First-principles data

hybrid DFT (HSE06) run on Co2PtPdSi2 [P4mm] finished: formation energy = -0.4 eV per atom
DFT (PBEsol) run on Ba2HfO6Pd [Fm-3m, No. 225] finished: formation energy = -2.5 eV per atom
DFT (r2SCAN) run on GeTe8V4 [F-43m, No. 216] (remark: doubtful) finished: formation energy = -0.5 eV per atom
SevenNet-0 (machine-learned potential) run on Ca3NF3 [P21/m] finished: formation energy = -2.8 eV per atom
MACE-MPA-0 (machine-learned potential) run on AgH3Pd [P63/mmc, No. 194] finished: formation energy = 0.1 eV per atom
PET-OMat-S+D3(BJ) (machine-learned potential) run on CaI3K [Cmcm, No. 63] finished: formation energy = -1.9 eV per atom
PET-MAD-S 1.6 (machine-learned potential) run on F6HgRb2 [Fm-3m, No. 225] finished: formation energy = -2.0 eV per atom
vdW-DF run on In3Rh4Ti [P4/mmm, No. 123] (remark: doubtful: it includes the strain energy of another functional's geometry) finished: formation energy = -0.4 eV per atom